{"formula": "Ti₆CCl₁₂", "sg": "P1", "xc": "r2SCAN+U", "average atomic basin volume of titanium from Bader analysis [Å^3]": 9.9, "average atomic basin volume of carbon from Bader analysis [Å^3]": 15.1, "average atomic basin volume of chlorine from Bader analysis [Å^3]": 27.3}
{"formula": "KTlPu₂Br₈", "sg": "P2/m", "xc": "r2SCAN+rVV10", "electron density-of-states effective mass [m₀]": 19, "effective density of states for electrons at T = 300 K [per cm³]": 2.1e+21, "ΔE to next CB (same spin) [eV]": 0.15, "hole density-of-states effective mass [m₀]": 28, "effective density of states in the valence band at 300 K [per cm³]": 3.8e+21, "valence-band separation Ev1 − Ev2 within the VBM spin channel [eV]": 0.09}
{"formula": "FrCr(CO₃)₂", "sg": "R3̄", "xc": "r2SCAN+U", "principal component of the electric field gradient at the carbon site [×10²¹ V/m²]": 2.97, "EFG asymmetry (C)": 0.00, "principal component of the electric field gradient at the oxygen site [×10²¹ V/m²]": 12.7, "EFG asymmetry (O)": 0.97, "size of the O NMR quadrupolar coupling CQ [MHz]": 7.84, "highest ν_NQR(O) [MHz]": 2.08}
{"formula": "MgIn₂GaSn₂", "sg": "Ibam", "xc": "DFT (r2SCAN)", "principal component of the electric field gradient at the tin site [×10²¹ V/m²]": -6.97, "EFG asymmetry (Sn)": 0.24}